Task: estimate the r2SCAN+rVV10 result for the reaction Si-N + HF → Si-F + H-N of one molecule with one Si-N bond in Si52N56H16 model of Si-rich a-SiN:H with 13% hydrogen content (at one 1.71 Å bond picked as typical, with the attacked Si bonded to 1 H and 3 N, and the leaving N to 3 Si at angles of 115° and 118° to the bond, at the transition state) (remark: the glass is a bond-switching model; the attacked bond doesn't fully break).
Answer: q_Bader(attacked Si) 2.98 e, q_Bader(leaving N) -2.12 e, partial charge (Bader) on the molecule's F -0.83 e and q_Bader(transferred H) 0.52 e

Task: estimate the r2SCAN+rVV10 result for lone vanadium atom on a free-standing one-layer 1T-HfS2 membrane with two S vacancies, one in each face and as near each other as possible (at its adsorption site) (remark: the spin state depends on the k-mesh).
Answer: Hirshfeld spin population of V, N↑ − N↓ 3.17 Bohr magnetons and total magnetic moment 3 Bohr magnetons

Task: estimate the ωB97X-D3(BJ) result for gaseous OsO2Cl (name: chlorodioxoosmium).
Answer: ZPE correction 0.199 eV

Task: estimate the HSE06-D3(BJ)//r2SCAN+rVV10 result for the reaction SiHCl3(g) → SiHCl2* + Cl* (dissociative adsorption) at the two atoms of one dimer (bare Si and bare Si) on otherwise chlorine-terminated Si(001) 2x1 surface (surface supercell of 2.36 nm²) (remark: r2SCAN+rVV10 missed its lab check on barriers).
Answer: surface reaction barrier from the adsorbed reactant, E_act 0.26 eV, apparent barrier referenced to separated reactants -0.52 eV, activation energy of the reverse reaction 1.82 eV and max(Ej − Ei) over all states i and later states j of the reaction path 0.26 eV

Q: What does ωB97X-D3(BJ) give for an intermediate of the gas-phase ligand exchange Rh(CH2CHCH2)3 + BCl3 → Rh(CH2CHCH2)2Cl + BCl2CH2CHCH2 (singlet, with both the old and the new bonds)?
A: The B–C distance (bond formed in the reaction) is 1.60 Å and the Mayer bond order of the B–C bond formed in the reaction is 1.06.

Task: estimate the r2SCAN+rVV10 result for the reaction Ru(tmm)(CO)3 → Ru(tmm)(CO)2* + CO (Ru(tmm)(CO)3 = tricarbonyl(trimethylenemethane)ruthenium) at a full inhibitor layer of HCOOH (bound by HCOOH + OH* → CHO2* + H2O; 4.1 per nm²) on non-crystalline SiO2 with 4.1 surface OH groups per square nanometer (supercell area of 1.45 nm²) (remark: not checked against measurements; an unconfirmed saddle; one patch of a glass that a learned potential made; the slab has a lower form).
Answer: transition-state energy referenced to the reactants at infinite separation 1.28 eV, ETS − EIS, with the adsorbed state as initial state (IS) 1.82 eV and ΔE‡ shift of the TS level by the inhibitor (inhibited − uninhibited, best site on each) 0.24 eV

Q: What does HSE06-D3(BJ)//r2SCAN+rVV10 give for the reaction O-H* + HfCp(OMe)3 → O-Hf(C5H5)(OMe)2* + MeOH (HfCp(OMe)3 = (cyclopentadienyl)trimethoxohafnium) on amorphous WO3 with 4.1 OH/nm² (model of the native oxide on W) (supercell area of 1.46 nm²) (remark: not checked against measurements; one patch of a glass that a learned potential made)?
A: The energy of the adsorbed products relative to the separated reactants is -1.84 eV, the overall energy change of reaction from isolated reactants to isolated products is -1.69 eV and the energy required to desorb the gaseous product is 0.16 eV.

Task: estimate the HSE06 ΔSCF on r2SCAN+rVV10 geometries result for a C atom (bonded to 3 F and C; one of 2 alike) of intact adsorbed hexafluoroacetylacetone (enol) on F-terminated m-HfO2(-111) (18.3 F nm⁻²) (θ = 0.76 nm⁻²) (remark: its lab check passed, but had no case like this; the surface is metastable, as it has a lower form; a bond of the surface opens).
Answer: C 1s binding energy (referenced to the vacuum level of the adsorbate-free surface, calibrated to one measured line) 298.98 eV

Q: What does PBE0-D3(BJ)/SMD//B3LYP-D4 give for the aqueous cleavage of the Si-Si bond of Si(OSiH3)(SiH3)(OH)-SiH3 (a cluster model of silicon with oxygen) by HF (3 extra explicit H2O, [etchant] = 1 M, associative pathway) (remark: this method missed its lab check)?
A: The Gibbs free energy barrier at 25 °C (largest rise from the reactants or any preceding minimum) is 77.1 kJ mol⁻¹ and the log10 of the Eyring rate constant per bond (s⁻¹) at 25 °C and 1 M etchant is -0.7.

Q: What does r2SCAN give for Ga2O3 (C2/m, monoclinic) (β-Ga2O3 type, a > c > b, monoclinic angle 104°, [010] tension, other stress components relaxed)?
A: The initial modulus of elasticity is 279 GPa.

Q: What does HSE06 on r2SCAN geometries give for an In atom (bonded to 6 O at 2.10 to 2.31 Å) in a-InGaZnO (In:Ga:Zn = 1:1:2) (melt-quench model no. 6, without defects) (remark: such values missed their lab check, which had only other elements; a learned potential made the glass)?
A: The indium-115 quadrupolar coupling C_Q is 332 MHz.

Task: estimate the r2SCAN result for a hydroxyl's O at interstitial H (charge +1) in amorphous InGaZnO4 cooled from the melt at 3 K/ps (remark: such values missed their lab check; a learned potential made the glass; some sites include a lasting rearrangement of the glass).
Answer: size of the quadrupole coupling C_Q of ¹⁷O (mean over the 3 sites where it's bonded to 1 In, 1 Ga and 1 Zn) 5.41 MHz, ¹⁷O NMR quadrupolar coupling magnitude abs(C_Q), averaged over the 3 sites with 1 O–In and 1 O–Zn bonds each 5.41 MHz and ¹⁷O NMR quadrupolar coupling magnitude abs(C_Q), averaged over the 4 sites with 1 O–In and 2 O–Zn bonds each 4.71 MHz

Q: What does harmonic transition-state theory on r2SCAN+rVV10//rev-vdW-DF2 give for the decomposition of chemisorbed or physisorbed SiH2I to surface-bound SiH2 and I on Ni/Si-terminated NiSi(111) (remark: the same calculation in rev-vdW-DF2 missed its lab check on barriers)?
A: The log10 of the forward rate constant in s⁻¹ at 200 °C is 11.1, the log10 of the forward rate constant in s⁻¹ at 300 °C is 11.4, the log10 of the forward rate constant in s⁻¹ at 400 °C is 11.6 and the common logarithm of the rate constant of the back reaction in s⁻¹ per site, at 300 °C and unit coverages is 5.8.

Q: What does B2GP-PLYP-D3(BJ)//ωB97X-D3(BJ) give for the gas-phase dissociative electron attachment e⁻ + AlMe2(nPr) → AlMe(nPr) + CH3⁻ (remark: not checked against measurements)?
A: The 0 K thermochemical threshold energy is 3.51 eV.

Task: estimate the B2GP-PLYP-D3(BJ)//ωB97X-D3(BJ) result for the gas-phase ion-pair formation e⁻ + ZnCl2(PH3) → ZnCl(PH3)⁺ + Cl⁻ + e⁻ (remark: not checked against measurements).
Answer: 0 K thermochemical threshold energy 7.10 eV

Q: What does r2SCAN-D4//ωB97X-D3(BJ) give for the electron-impact cleavage of gaseous [MgBr2]2 into the monomer cation MgBr2⁺, a neutral MgBr2 monomer and 2 outgoing electrons (remark: not checked against measurements)?
A: The 0 K thermochemical threshold energy is 11.84 eV.